DFT results

1. non-crystalline Si–Al–O–N (29.5 at.% Si, 12.7 at.% Al, 17.3 at.% O and 40.5 at.% N): r2SCAN+rVV10 (remark: a learned potential made the glass) density 2.942 g/cm³, Young's modulus 195 GPa, mean coordination of the cations 4.04, mean bond length 1.758 Å, formation energy -1.66 eV/atom
2. amorphous Pb50Bi28Te22 oxide: r2SCAN+rVV10 (remark: a learned potential made the glass) density 7.550 g/cm³, Young's modulus 27.6 GPa, mean coordination of the cations 4.36, mean bond length 2.268 Å, formation energy -1.21 eV/atom
3. non-crystalline Si–La–O–N (33 at.% Si, 2.5 at.% La, 54.2 at.% O and 10.3 at.% N): r²SCAN (remark: a learned potential made the glass) formation energy -2.618 eV/atom
4. a-FeCoB (atomic ratio Fe:Co:B = 67:6:27): r²SCAN (remark: a learned potential made the glass) density 7.295 g/cm³, mean coordination 12.1, mean bond length 2.429 Å, formation energy -0.0168 eV/atom